formula, symmetry, system, theory, result
Bi3Sb2Te2, C2/m, -, r²SCAN, closest atom–atom distance 2.892 Å
Nb4InC2Se (11-20) surface, P-6m2, t_film = 4.8 Å, PET-OMAD-S (machine-learned potential), γ_surf 2.08 J m-2